Al2GeSiO7 [Cm] by HSE06@PBE => computed band gap 5.32 eV